{"compound": "the reaction MoO* → Mo* + O* on Mo(110)", "method": "rev-vdW-DF2", "remark": "this method missed its lab check", "forward activation barrier from the adsorbed reactant [eV]": 0.19}
{"compound": "cleavage of CH₃NC(CH₂)NCH₂* into CH₃NCCH₂* and CH₂N* on MnP-type RhSi(011) terminated by Si (axis convention b < a < c)", "method": "rev-vdW-DF2", "remark": "this method missed its lab check", "forward activation barrier from the adsorbed reactant [eV]": 0.84}
{"compound": "F atom transfer from adsorbed Al(CH₃)₂F to the Al-terminated RuAl(100) surface, leaving Al(CH₃)₂*", "method": "optB88-vdW//rev-vdW-DF2", "remark": "the same calculation in rev-vdW-DF2 missed its lab check", "forward activation barrier from the adsorbed reactant [eV]": 0.98, "Ea,app (from the gas-phase reactant) [eV]": -0.95}
{"compound": "decomposition of adsorbed Al(N(CH₃)₂)Cl₂ to adsorbed Al(N(CH₃)₂)Cl and an adsorbed chlorine atom on the aluminum-terminated (110) surface of γ-TiAl", "method": "rev-vdW-DF2", "remark": "this method missed its lab check", "forward activation barrier from the adsorbed reactant [eV]": 0.26, "Ea,app (from the gas-phase reactant) [eV]": -2.19}